Q: What does RPBE//r2SCAN+rVV10 give for the etch step *MoOCl2 + *Cl → MoOCl3(g) (the Mo is an adatom, and takes Cl from the terrace) on Mo(110) with 0.9 Cl/nm² on the terrace (1.12 nm² cell) (remark: not checked against measurements; a structure isn't fully relaxed)?
A: The reaction energy (to the adsorbed product in its lowest form found) is 0.68 eV.

Q: What does rev-vdW-DF2 give for the reaction IrCl* + H* → Ir* + HCl* on Ir(111) (remark: this method puts whole depositions too far uphill)?
A: The reaction energy (each species adsorbed separately) is 2.04 eV.

Task: estimate the rev-vdW-DF2//r2SCAN+rVV10 result for the reaction Cl* + H* → HCl(g) (recombinative desorption) at neighbouring atoms of two dimers in one row (Si-Cl and Si-H) on H-covered silicon (001) surface with 2×1 periodicity, apart from the reaction site, containing one Ga atom in the nearest like top-layer site not bonded to the reaction site (no H on Ga, 2.36 nm² cell) (remark: not checked against measurements).
Answer: reaction energy (to the separated products) 3.09 eV

Task: estimate the PBE0-D3(BJ) on r2SCAN+rVV10 geometries result for the reaction Si-N + H2 → Si-H + H-N of one molecule with one Si-N bond in silicon-rich amorphous SiN:H containing 13 at.% hydrogen (modeled as Si₅₂N₅₆H₁₆) (mean over 3 typical bonds) (remark: the same calculation in r2SCAN+rVV10 missed its lab check on reaction energies; the glass is a bond-switching model; at some sites the attacked bond doesn't fully break).
Answer: reaction energy (from the free gas and the empty glass, negative if favourable) 0.95 eV

Task: estimate the rev-vdW-DF2 result for bond scission in SiH₂CH₃* yielding SiHCH₃* + H* on Si-terminated TiSi(210) (axes chosen so that b < c < a) (remark: not checked against measurements).
Answer: reaction energy (each species adsorbed separately) 0.13 eV

Task: estimate the rev-vdW-DF2 result for Al(CH₃)Cl₂(ads) → AlCl₂(ads) + CH₃(ads) on Rh(211) (remark: this method puts whole depositions too far uphill).
Answer: reaction energy (each species adsorbed separately) -0.52 eV

Q: What does optB88-vdW//rev-vdW-DF2 give for the dissociation of cyclo[C(CH₃)(SiI₂)CHCHCHCH]* into cyclo[C(CH₃)(SiI)CHCHCHCH]* and I* on the Si-terminated PtSi(011) surface (axes b < a < c) (remark: not checked against measurements)?
A: The reaction energy (each species adsorbed separately) is -0.08 eV.

Q: What does r2SCAN+rVV10//rev-vdW-DF2 give for the Rh(CH₂CHCH₂)(CO)₂* → Rh(CH₂CHCH₂)(CO)* + CO* step on Si-terminated RhSi(011), MnP prototype, with b < a < c (remark: this method puts whole depositions too far uphill)?
A: The reaction energy (each species adsorbed separately) is -0.16 eV.

Q: What does RPBE//rev-vdW-DF2 give for the SiH(a) → H(a) + Si(a) dissociation step on the Si-terminated (112) facet of tetragonal MoSi₂ (remark: not checked against measurements; the surface itself rearranges)?
A: The reaction energy (each species adsorbed separately) is -0.44 eV.

Task: estimate the r2SCAN+rVV10 result for the reaction AcOH → OAc* + H* (by O-H scission; AcOH = acetic acid) on Pt(111) (clean surface) (1.07 nm² cell) (remark: not checked against measurements; its electronic state is in doubt).
Answer: reaction energy (from the separated reactants to the adsorbed products) -0.97 eV

Q: What does optB88-vdW//rev-vdW-DF2 give for the reaction HCOO* → CO2* + H* on Ru(10-15) (remark: not checked against measurements)?
A: The reaction energy (each species adsorbed separately) is 0.21 eV.

Q: What does RPBE//rev-vdW-DF2 give for the reaction cyclo[CH2CH2CH2CHCHCH]* → chd* + H* on Co(0001) (chd: 1,3-cyclohexadiene) (remark: not checked against measurements)?
A: The reaction energy (each species adsorbed separately) is 0.12 eV.

Task: estimate the rev-vdW-DF2 result for the decomposition of surface-bound CH₃NCH to surface-bound CH₃N and CH on aluminum-terminated RuAl(100) (remark: not checked against measurements).
Answer: reaction energy (each species adsorbed separately) 0.66 eV

Q: What does r2SCAN+rVV10//rev-vdW-DF2 give for the reaction SiOH* → OH* + Si* on W(110) (remark: not checked against measurements)?
A: The reaction energy (each species adsorbed separately) is -0.21 eV.

Task: estimate the optB88-vdW//rev-vdW-DF2 result for CO* → C* + O* on Al/Sc-terminated Al₃Sc(111) (remark: not checked against measurements; an adsorbed atom has sunk below the surface).
Answer: reaction energy (each species adsorbed separately) -2.59 eV

Q: What does HSE06-D3(BJ)//r2SCAN+rVV10 give for the etch step (*Si)SiH3 + H(g) → *Si• + SiH4(g) (H• breaking the last Si-Si back bond) on hydrogen-terminated silicon (111) with one Si-H bond per top-layer atom (1.15 nm² cell) (remark: not checked against measurements)?
A: The reaction energy (from the separated reactants to the separated products) is -0.79 eV, the reaction energy (from the separated reactants to the adsorbed products, before desorption) is -1.08 eV and the desorption energy of the gaseous product is 0.29 eV.

Task: estimate the ωB97M-V//r2SCAN+rVV10 with a CCSD(T) cluster correction result for the reaction Br* + H* → HBr(g) (recombinative desorption) at the two atoms of one dimer (Ge-Br and Ge-H) on otherwise H-covered Si(001)-2×1 (2.36 nm² cell) (remark: not checked against measurements).
Answer: reaction energy (to the separated products) 2.40 eV, reaction energy (to the adsorbed products, before desorption) 2.04 eV and desorption energy of the gaseous product 0.36 eV

Task: estimate the rev-vdW-DF2//r2SCAN+rVV10 result for the reaction O-H* + HfCpCl3 → O-Hf(C5H5)Cl2* + HCl (HfCpCl3 = trichloro(cyclopentadienyl)hafnium) on amorphous SiO2 with 4.1 OH per nm² (1.45 nm² cell) (remark: not checked against measurements; one patch of a glass that a learned potential made; the slab has a lower form).
Answer: reaction energy (from the separated reactants to the adsorbed products) -0.72 eV, reaction energy (from the separated reactants to the separated products) -0.41 eV and desorption energy of the gaseous product 0.31 eV

Q: What does rev-vdW-DF2 give for cleavage of hydrogen from surface-bound CH₃OH, with CH₂OH and H both staying adsorbed, on Mo₃Si(110) terminated by silicon (remark: not checked against measurements)?
A: The reaction energy (each species adsorbed separately) is 0.35 eV.

Task: estimate the r2SCAN+rVV10//rev-vdW-DF2 result for the reaction Ni(tmeda)Cl* → NiCl* + tmeda* on Ni-terminated δ-Ni2Si(100) (axes b < a < c) (tmeda: tetramethylethylenediamine) (remark: this method puts whole depositions too far uphill).
Answer: reaction energy (each species adsorbed separately) -0.51 eV

Task: estimate the PBE0-D3(BJ) on r2SCAN+rVV10 geometries result for the reaction Al-O + H2O → Al-OH + H-O of one molecule with one Al-O bond in amorphous phase of Zr₂Al₂O₇ (at one 1.82 Å bond picked as typical, with the attacked Al bonded to 5 O, and the leaving O to 1 Al and 2 Zr at angles of 108° and 136° to the bond) (remark: the same calculation in r2SCAN+rVV10 missed its lab check on reaction energies; a learned potential made the glass; other bonds change too; the search is unsure in glasses with a metal; the attacked bond doesn't fully break).
Answer: reaction energy (from the free gas and the empty glass, negative if favourable) 0.54 eV

Task: estimate the HSE06-D3(BJ)//r2SCAN+rVV10 result for the reaction SiH3Me → SiH2Me* + H* (SiH3Me = methylsilane) on amorphous Al₂O₃ surface bearing 7.2 OH groups per nm² (1.11 nm² cell) (remark: not checked against measurements; one patch of a glass that a learned potential made; the slab has a lower form).
Answer: reaction energy (from the separated reactants to the adsorbed products) 0.28 eV

Q: What does PBE0-D3(BJ) on r2SCAN+rVV10 geometries give for the reaction B-N + H2 → B-H + H-N of one molecule with one B-N bond in amorphous SiBCN (hydrogen content 8 at.%, cell composition Si₂₈B₂₄N₅₄C₈H₁₀) (lowest found in a search over such bonds) (remark: the same calculation in r2SCAN+rVV10 missed its lab check on reaction energies; the glass is a bond-switching model; this glass's gap and easiest reactions may be those of defects)?
A: The reaction energy (from the free gas and the empty glass, negative if favourable) is -1.62 eV.

Task: estimate the optB88-vdW//rev-vdW-DF2 result for the elementary step AlCl₂* + * → AlCl* + Cl* on Cu(111) (remark: this method puts whole depositions too far uphill).
Answer: reaction energy (each species adsorbed separately) 0.25 eV

Task: estimate the PBE0-D3(BJ) on r2SCAN+rVV10 geometries result for the reaction Si-O + H2O → Si-OH + H-O of one molecule with one Si-O bond in amorphous phase of MgSiO₃ (at one 1.71 Å bond picked for a low product, with the attacked Si bonded to 4 O, and the leaving O to 2 Si and 1 Mg at angles of 112° and 112° to the bond) (remark: the same calculation in r2SCAN+rVV10 missed its lab check on reaction energies; a learned potential made the glass; other bonds change too; the search is unsure in glasses with a metal; counted from a lower form of the glass).
Answer: reaction energy (from the free gas and the empty glass, negative if favourable) -0.93 eV

Task: estimate the r2SCAN+rVV10 result for the reaction N-H* + Ru(tmm)(CO)3 → N-Ru(CO)3(tmm·H)* (Ru(tmm)(CO)3 = tricarbonyl(trimethylenemethane)ruthenium) at a full inhibitor layer of pivalic acid (bound by tBuCOOH + NH2* → C5H9O2* + NH3; 3.4 per nm²), less one molecule per cell, on amorphous Si3N4 with 4.3 NH2 and 4.3 NH per nm² (1.16 nm² cell) (remark: not checked against measurements; its edge-sharing tetrahedra may be unusually reactive; one patch of a glass that a learned potential made; the slab has a lower form).
Answer: reaction energy (from the separated reactants to the adsorbed products) 1.09 eV

Q: What does rev-vdW-DF2//r2SCAN+rVV10 give for the reaction AlMe3 → C3H8Al* + H* (by C-H scission, with the H going to the surface's N; AlMe3 = trimethylaluminium) on clean TiN(100) surface (1.16 nm² cell) (remark: not checked against measurements; the product is barely a minimum)?
A: The reaction energy (from the separated reactants to the adsorbed products) is -0.34 eV.

Task: estimate the r2SCAN+rVV10//rev-vdW-DF2 result for the reaction Mo(NH2)F2* + H* → Mo(NH2)F* + HF* on Mo/N-terminated β-Mo2N(001) (remark: this method puts whole depositions too far uphill).
Answer: reaction energy (each species adsorbed separately) 1.61 eV

Q: What does rev-vdW-DF2 give for H₂O* → OH* + H* on Co/Si-terminated CoSi₂(110) (remark: not checked against measurements)?
A: The reaction energy (each species adsorbed separately) is -0.77 eV.

Task: estimate the rev-vdW-DF2 result for the loss of the CH₃CH(CH₂)CH₃ ligand from Al(CH₃CH(CH₂)CH₃)Br₂* to form AlBr₂* and CH₃CH(CH₂)CH₃* on the Al-terminated (110) surface of Al₃Ti (remark: this method puts whole depositions too far uphill).
Answer: reaction energy (each species adsorbed separately) 0.28 eV

Q: What does r2SCAN+rVV10 give for the reaction H2 → H* + H* on bare NiSi(010), in the setting Pnma, whose b is the shortest axis (1.13 nm² cell) (remark: not checked against measurements; the slab has a lower form)?
A: The reaction energy (from the separated reactants to the adsorbed products) is -0.15 eV.

Task: estimate the rev-vdW-DF2 result for PO* dissociation to O* and P* on the Si-terminated NiSi₂(111) surface (remark: not checked against measurements).
Answer: reaction energy (each species adsorbed separately) 0.17 eV